Computed values

## Cd2Zn2Se3Te [No. 6]
HSE06 results
calculated bandgap: 1.8 eV

## HfZrSn2S8, sheet
r2SCAN results
orientationally averaged effective hole mass (harmonic average): 0.379 m₀